Calculated properties

vdW-DF2 run on (1,3-cyclohexadiene)(methylcyclopentadienyl)iridium adsorbed on bare Ir(111), coverage 0.98 per nm², intact (remark: partly dissociated, with a bond stretched by over 18%) finished: min d(Ir–Ir) (adsorbate–substrate) = 2.66 Å